With r²SCAN+rVV10, we obtain for surface-aminated monoclinic HfO2(001) with 3.8 × 10¹⁴ bridging NH2/cm² and 3.8 × 10¹⁴ bridging OH/cm², after adsorption of 1.9 × 10¹⁴ HCl/cm² (A = 1.05 nm² per surface cell) (remark: a rebuilt layer, which a real surface needn't reach; from a provisional projection; the starting surface has a lower form) an avg. ICOHP (N–Hf back bonds, intact), before modification, surface N binding 1 added H of -4.45 eV and a post-modification mean ICOHP of surviving back bonds to Hf at surface N bonded to 1 added H of -3.26 eV.